alpha-quartz SiO₂ [P3₂21], complex formed by an O vacancy defect and As on the Si site (VO–AsSi), q = 0, S = 1/2, approximately C1 symmetry by PBEsol on HSE06 geometries => net spin magnetization summed over all As sites 0.18 electrons, net spin magnetization summed over all O sites 0.32 electrons, net spin magnetization summed over all Si sites 0.51 electrons